First-principles data

[r2SCAN] Cu2WO4 (P-1), element: W: mean screening shift of W 4f7/2 = 0.78 eV
[r2SCAN] Ag2WO4 (disilver tungstate) (#2), element: W: mean screening shift of W 4f7/2 = 1.26 eV